First-principles data

Within r2SCAN+rVV10 shifted to the HSE06 gap, K₄MgBr₆ in R3̄c is found to have an optical absorption edge at 1 μm⁻¹ (direct transitions only) of 5.46 eV, a calculated absorption onset energy minus bandgap of 0.07 eV, an optical absorption edge at 10 μm⁻¹ (direct transitions only) of 6.22 eV, a direct optical absorption coefficient α at λ = 589 nm of 0.00 per μm and an ideal solar cell efficiency η (thickness L = 0.5 μm, direct absorption) of 0.0 %.